Simulation summary

GGA-PBEsol gives ZnCdMnNbO6 in P1, No. 1 (AFM stacking of FM (100) layers) a magnetic moment of 0.0 μB per atom.
r2SCAN meta-GGA predicts that Co6PdRu in Pmm2, No. 25 has a magnetic moment of 1.5 μB per atom.